DFT results

crystal & case & functional & remark & result \\
\hline
gas-phase ligand exchange Rh(EtCp)(chd) + AlH3 → RhH(chd) + AlH2(EtCp) & chd: 1,3-cyclohexadiene & ωB97M-V//ωB97X-D3(BJ) & - & Eckart-barrier tunneling enhancement factor at the highest saddle point at 100 °C 1; Eckart-barrier tunneling enhancement factor at the highest saddle point at 200 °C 1; Eckart-barrier tunneling enhancement factor at the highest saddle point at 300 °C 1; Eckart-barrier tunneling enhancement factor at the highest saddle point at 400 °C 1 \\
gas-phase proton-transfer reaction RuH$_{2}$(PF$_{3}$)$_{4}$ + HCl → RuHCl(PF$_{3}$)$_{4}$ + H$_{2}$ & - & ωB97M-V//ωB97X-D3(BJ) (ωB97X-V for some structures) & - & Eckart-barrier tunneling enhancement factor at the highest saddle point at 100 °C 1; Eckart-barrier tunneling enhancement factor at the highest saddle point at 200 °C 1; Eckart-barrier tunneling enhancement factor at the highest saddle point at 300 °C 1; Eckart-barrier tunneling enhancement factor at the highest saddle point at 400 °C 1 \\
gas-phase ligand exchange MoO2(acac)2 + Al(CH3)3 → MoO2(acac)(CH3) + Al(acac)(CH3)2 & acac: acetylacetonate & ωB97M-V//ωB97X-D3(BJ) & - & Eckart-barrier tunneling enhancement factor at the highest saddle point at 100 °C 1; Eckart-barrier tunneling enhancement factor at the highest saddle point at 200 °C 1; Eckart-barrier tunneling enhancement factor at the highest saddle point at 300 °C 1; Eckart-barrier tunneling enhancement factor at the highest saddle point at 400 °C 1 \\
gas-phase protolysis NbH3Cp2 + N2H4 → NbH3(NH2NH)Cp + CpH & - & ωB97M-V//ωB97X-D3(BJ) & - & Eckart-barrier tunneling enhancement factor at the highest saddle point at 100 °C 2.3; Eckart-barrier tunneling enhancement factor at the highest saddle point at 200 °C 1.7; Eckart-barrier tunneling enhancement factor at the highest saddle point at 300 °C 1.4; Eckart-barrier tunneling enhancement factor at the highest saddle point at 400 °C 1.3 \\
gas-phase ligand exchange RhCl3 + Si(CH3)3(N(CH3)2) → Rh(N(CH3)2)Cl2 + SiCl(CH3)3 & - & ωB97M-V//ωB97X-D3(BJ) & - & Eckart tunneling correction factor for the highest transition state on the singlet pathway at 100 °C 1; Eckart tunneling correction factor for the highest transition state on the singlet pathway at 200 °C 1; Eckart tunneling correction factor for the highest transition state on the singlet pathway at 300 °C 1; Eckart tunneling correction factor for the highest transition state on the singlet pathway at 400 °C 1 \\
the gas-phase protolysis Ta(CH3O)Br4 + CH3OH → Ta(CH3O)2Br3 + HBr & - & ωB97M-V//ωB97X-D3(BJ) & - & Eckart-barrier tunneling enhancement factor at the highest saddle point at 100 °C 1; Eckart-barrier tunneling enhancement factor at the highest saddle point at 200 °C 1; Eckart-barrier tunneling enhancement factor at the highest saddle point at 300 °C 1; Eckart-barrier tunneling enhancement factor at the highest saddle point at 400 °C 1 \\
gas-phase ligand-exchange reaction MoI$_{4}$ + Zn(C$_{2}$H$_{5}$)$_{2}$ → Mo(C$_{2}$H$_{5}$)I$_{3}$ + Zn(C$_{2}$H$_{5}$)I & - & ωB97M-V//ωB97X-D3(BJ) & - & Eckart-barrier tunneling enhancement factor at the highest saddle point at 100 °C 1; Eckart-barrier tunneling enhancement factor at the highest saddle point at 200 °C 1; Eckart-barrier tunneling enhancement factor at the highest saddle point at 300 °C 1; Eckart-barrier tunneling enhancement factor at the highest saddle point at 400 °C 1 \\
the gas-phase protolysis SnCl2 + HI → SnClI + HCl & - & ωB97M-V//ωB97X-D3(BJ) & - & Eckart-barrier tunneling enhancement factor at the highest saddle point at 100 °C 1; Eckart-barrier tunneling enhancement factor at the highest saddle point at 200 °C 1; Eckart-barrier tunneling enhancement factor at the highest saddle point at 300 °C 1; Eckart-barrier tunneling enhancement factor at the highest saddle point at 400 °C 1 \\
gas-phase ligand-exchange reaction InCl$_{3}$ + GeH$_{4}$ → InHCl$_{2}$ + GeH$_{3}$Cl & - & ωB97M-V//ωB97X-D3(BJ) & - & Eckart-barrier tunneling enhancement factor at the highest saddle point at 100 °C 1.1; Eckart-barrier tunneling enhancement factor at the highest saddle point at 200 °C 1.1; Eckart-barrier tunneling enhancement factor at the highest saddle point at 300 °C 1; Eckart-barrier tunneling enhancement factor at the highest saddle point at 400 °C 1 \\
ligand exchange between Pt(CH$_{3}$)$_{2}$(CO)$_{2}$ and SiH$_{3}$N(CH$_{3}$)$_{2}$ to give Pt(N(CH$_{3}$)$_{2}$)(CH$_{3}$)(CO)$_{2}$ and SiH$_{3}$CH$_{3}$ in the gas phase & - & ωB97M-V//ωB97X-D3(BJ) & - & Eckart-barrier tunneling enhancement factor at the highest saddle point at 100 °C 1.1; Eckart-barrier tunneling enhancement factor at the highest saddle point at 200 °C 1; Eckart-barrier tunneling enhancement factor at the highest saddle point at 300 °C 1; Eckart-barrier tunneling enhancement factor at the highest saddle point at 400 °C 1 \\
gas-phase abstraction Ru(chd)(CO)3 + Br → Ru(cyclo[CH2CHCHCHCHCH])(CO)3 + HBr & chd: 1,3-cyclohexadiene & ωB97M-V//ωB97X-D3(BJ) & - & Eckart-barrier tunneling enhancement factor at the highest saddle point at 100 °C 1; Eckart-barrier tunneling enhancement factor at the highest saddle point at 200 °C 1; Eckart-barrier tunneling enhancement factor at the highest saddle point at 300 °C 1; Eckart-barrier tunneling enhancement factor at the highest saddle point at 400 °C 1 \\
gas-phase addition of N$_{2}$H$_{4}$ to MoO$_{2}$(acac)2 giving MoO(NH$_{2}$NH)(acac)2(OH) & acac: acetylacetonate & ωB97M-V//ωB97X-D3(BJ) & - & Eckart-barrier tunneling enhancement factor at the highest saddle point at 100 °C 4.8; Eckart-barrier tunneling enhancement factor at the highest saddle point at 200 °C 2.4; Eckart-barrier tunneling enhancement factor at the highest saddle point at 300 °C 1.8; Eckart-barrier tunneling enhancement factor at the highest saddle point at 400 °C 1.5 \\
gas-phase ligand exchange Ni(acac)2 + Al(CH3)3 → Ni(acac)(CH3) + Al(acac)(CH3)2 & acac: acetylacetonate & ωB97M-V//ωB97X-D3(BJ) & - & Eckart-barrier tunneling enhancement factor at the highest saddle point at 100 °C 1; Eckart-barrier tunneling enhancement factor at the highest saddle point at 200 °C 1; Eckart-barrier tunneling enhancement factor at the highest saddle point at 300 °C 1; Eckart-barrier tunneling enhancement factor at the highest saddle point at 400 °C 1 \\
Ir(Me-amd)(CO)$_{2}$ + CH$_{3}$ → Ir(CH$_{3}$NC(CH$_{2}$)NCH$_{3}$)(CO)$_{2}$ + CH$_{4}$ in the gas phase & Me-amd: N,N'-dimethylacetamidinate & ωB97M-V//ωB97X-D3(BJ) & - & Eckart-barrier tunneling enhancement factor at the highest saddle point at 100 °C 8.7; Eckart-barrier tunneling enhancement factor at the highest saddle point at 200 °C 3.5; Eckart-barrier tunneling enhancement factor at the highest saddle point at 300 °C 2.3; Eckart-barrier tunneling enhancement factor at the highest saddle point at 400 °C 1.8 \\
gas-phase reaction CpRh(C2H4)2 + PH$_{3}$ → Rh(C$_{2}$H$_{4}$)$_{2}$(PH$_{2}$) + C5H6 & - & ωB97M-V//ωB97X-D3(BJ) & - & Eckart-barrier tunneling enhancement factor at the highest saddle point at 100 °C 2.4; Eckart-barrier tunneling enhancement factor at the highest saddle point at 200 °C 1.7; Eckart-barrier tunneling enhancement factor at the highest saddle point at 300 °C 1.4; Eckart-barrier tunneling enhancement factor at the highest saddle point at 400 °C 1.3 \\
gas-phase ligand-exchange reaction TiF$_{4}$ + SnCl$_{4}$ → TiClF$_{3}$ + SnCl$_{3}$F & - & ωB97M-V//ωB97X-D3(BJ) & - & Eckart-barrier tunneling enhancement factor at the highest saddle point at 100 °C 1; Eckart-barrier tunneling enhancement factor at the highest saddle point at 200 °C 1; Eckart-barrier tunneling enhancement factor at the highest saddle point at 300 °C 1; Eckart-barrier tunneling enhancement factor at the highest saddle point at 400 °C 1 \\
gas-phase proton-transfer reaction SiF(CH$_{3}$)$_{3}$ + HF → SiF$_{2}$(CH$_{3}$)$_{2}$ + CH$_{4}$ & - & ωB97M-V//ωB97X-D3(BJ) & - & Eckart-barrier tunneling enhancement factor at the highest saddle point at 100 °C 1.7; Eckart-barrier tunneling enhancement factor at the highest saddle point at 200 °C 1.4; Eckart-barrier tunneling enhancement factor at the highest saddle point at 300 °C 1.2; Eckart-barrier tunneling enhancement factor at the highest saddle point at 400 °C 1.2 \\
the gas-phase protolysis Ti(CH3)2Cp2 + N2H4 → Ti(NH2NH)(CH3)2Cp + CpH & - & ωB97M-V//ωB97X-D3(BJ) & - & Eckart-barrier tunneling enhancement factor at the highest saddle point at 100 °C 4.8; Eckart-barrier tunneling enhancement factor at the highest saddle point at 200 °C 2.4; Eckart-barrier tunneling enhancement factor at the highest saddle point at 300 °C 1.8; Eckart-barrier tunneling enhancement factor at the highest saddle point at 400 °C 1.5 \\
gas-phase ligand-exchange reaction WH$_{3}$F$_{3}$ + SiH$_{4}$ → WH$_{4}$F$_{2}$ + SiH$_{3}$F & - & ωB97M-V//ωB97X-D3(BJ) & - & Eckart-barrier tunneling enhancement factor at the highest saddle point at 100 °C 1.1; Eckart-barrier tunneling enhancement factor at the highest saddle point at 200 °C 1; Eckart-barrier tunneling enhancement factor at the highest saddle point at 300 °C 1; Eckart-barrier tunneling enhancement factor at the highest saddle point at 400 °C 1 \\
gas-phase abstraction Ni(Me-amd)2 + H → Ni(CH3NC(CH3)NCH2)(Me-amd) + H2 & Me-amd: N,N'-dimethylacetamidinate & ωB97M-V//ωB97X-D3(BJ) & spin-contaminated & Eckart-barrier tunneling enhancement factor at the highest saddle point at 100 °C 1.4; Eckart-barrier tunneling enhancement factor at the highest saddle point at 200 °C 1.2; Eckart-barrier tunneling enhancement factor at the highest saddle point at 300 °C 1.2; Eckart-barrier tunneling enhancement factor at the highest saddle point at 400 °C 1.1 \\
gas-phase silylation Sc(Me-amd)3 + SiH4 → Sc(Me-amd)2(SiH3) + HMe-amd & HMe-amd: N,N'-dimethylacetamidine, Me-amd: N,N'-dimethylacetamidinate & ωB97M-V//ωB97X-D3(BJ) & - & Eckart-barrier tunneling enhancement factor at the highest saddle point at 100 °C 1; Eckart-barrier tunneling enhancement factor at the highest saddle point at 200 °C 1; Eckart-barrier tunneling enhancement factor at the highest saddle point at 300 °C 1; Eckart-barrier tunneling enhancement factor at the highest saddle point at 400 °C 1 \\
gas-phase proton-transfer reaction SiF$_{4}$ + PH$_{3}$ → PH$_{2}$SiF$_{3}$ + HF & - & ωB97M-V//ωB97X-D3(BJ) & - & Eckart-barrier tunneling enhancement factor at the highest saddle point at 100 °C 3; Eckart-barrier tunneling enhancement factor at the highest saddle point at 200 °C 1.9; Eckart-barrier tunneling enhancement factor at the highest saddle point at 300 °C 1.5; Eckart-barrier tunneling enhancement factor at the highest saddle point at 400 °C 1.3 \\
the gas-phase reaction MoCp2 + Si(OOH)(OSiH3)3 → MoH(OOSi(OSiH3)3)Cp2 & second reactant: a molecular model of a hydroperoxide; surface modeled: silica & ωB97M-V//ωB97X-D3(BJ) & - & Eckart tunneling correction factor for the highest transition state on the singlet pathway at 100 °C 2.4; Eckart tunneling correction factor for the highest transition state on the singlet pathway at 200 °C 1.7; Eckart tunneling correction factor for the highest transition state on the singlet pathway at 300 °C 1.4; Eckart tunneling correction factor for the highest transition state on the singlet pathway at 400 °C 1.3 \\
gas-phase oxidative addition Mo(EtCp)2 + H2 → MoH2(EtCp)2 & - & ωB97M-V//ωB97X-D3(BJ) & - & Eckart tunneling coefficient at the highest-lying TS of the triplet channel at 100 °C 1.3; Eckart tunneling coefficient at the highest-lying TS of the triplet channel at 200 °C 1.2; Eckart tunneling coefficient at the highest-lying TS of the triplet channel at 300 °C 1.1; Eckart tunneling coefficient at the highest-lying TS of the triplet channel at 400 °C 1.1 \\